DFT results

1. HfZrAg (#129), point defect Pb(Ag), 1 in 8: vdW-DF-cx density of states within about 0.4 eV of the Fermi energy 0.892 states/eV per atom